Calculated properties

## monoclinic Ni2MnO2(BO3) (space group P21/m, #11)
r²SCAN+U results
calculated density: 5.15 g/cm³
E_compound − E_competing phases: 50 meV atom⁻¹

## Sc15Ru16N15 (space group P3), no spin
r2SCAN meta-GGA results
calculated bandgap: 0.0 eV